First-principles data

Calculations on coherently strained Os on Ti(0001) with rev-vdW-DF2 (remark: the same calculation in r2SCAN+rVV10 missed its lab check on wetting; the slab's magnetism may be an artefact) yield a formation energy per atom of monolayer 3 relative to the unstrained bulk metal of 0.12 eV.

Calculations on pseudomorphic Ti on Mo(110) with PBEsol (remark: the same calculation in r2SCAN+rVV10 missed its lab check on wetting; a layer relaxed to another structure in this method) yield a formation energy per atom of monolayer 3 relative to the unstrained bulk metal of 0.07 eV.

With rev-vdW-DF2, we obtain for coherently strained Al on Au(110) (remark: the same calculation in r2SCAN+rVV10 missed its lab check on wetting) a formation energy per atom of monolayer 3 relative to the unstrained bulk metal of -0.17 eV and an energy to add 2 monolayers together from the unstrained bulk metal, per cell with one atom in each of -0.67 eV.

Calculations on pseudomorphic W on single-layer WSe2 with rev-vdW-DF2 (remark: the same calculation in r2SCAN+rVV10 missed its lab check on wetting) yield a formation energy per atom of monolayer 3 relative to the unstrained bulk metal of 1.51 eV.

With PBEsol, we obtain for coherently strained Ru on Au(110) (remark: the same calculation in r2SCAN+rVV10 missed its lab check on wetting; two layers have merged into one denser, buckled layer) a formation energy per atom of monolayer 3 relative to the unstrained bulk metal of 0.23 eV.

Calculations on pseudomorphic Mg on bare c-TaN(100) with PBEsol (remark: the same calculation in r2SCAN+rVV10 missed its lab check on wetting; a soft, vacancy-free slab, unlike the real crystal; the slab's layers can slide, which moves energies by 0.2 eV) yield a formation energy per atom of monolayer 3 relative to the unstrained bulk metal of 0.01 eV.

With rev-vdW-DF2, we obtain for coherently strained Pb on Zr(0001) (remark: the same calculation in r2SCAN+rVV10 missed its lab check on wetting; the program warned about an electronic state; a layer relaxed to another structure in this method) a formation energy per atom of monolayer 3 relative to the unstrained bulk metal of 0.11 eV.

With rev-vdW-DF2, we obtain for coherently strained Ru on Ni(110) (remark: the same calculation in r2SCAN+rVV10 missed its lab check on wetting) a formation energy per atom of monolayer 3 relative to the unstrained bulk metal of 0.60 eV.

With r2SCAN+rVV10, we obtain for pseudomorphic Ti on bare c-TaN(100) (remark: this method missed its lab check on wetting; includes a change of the substrate itself; a soft, vacancy-free slab, unlike the real crystal; the slab's layers can slide, which moves energies by 0.2 eV) a formation energy per atom of monolayer 3 relative to the unstrained bulk metal of 0.13 eV.

With RPBE, we obtain for coherently strained Co on Pd(110) (remark: the same calculation in r2SCAN+rVV10 missed its lab check on wetting; the slab's magnetism may be an artefact; two layers have merged into one denser, buckled layer) a formation energy per atom of monolayer 3 relative to the unstrained bulk metal of -0.32 eV.

With PBEsol, we obtain for coherently strained Pb on Mo(100) (remark: the same calculation in r2SCAN+rVV10 missed its lab check on wetting; a layer relaxed to another structure in this method) a formation energy per atom of monolayer 3 relative to the unstrained bulk metal of 0.22 eV.

Calculations on pseudomorphic Ru on Ag(110) with r2SCAN+rVV10 (remark: this method missed its lab check on wetting; the program warned about an electronic state; two layers have merged into one denser, buckled layer) yield a formation energy per atom of monolayer 3 relative to the unstrained bulk metal of 0.42 eV.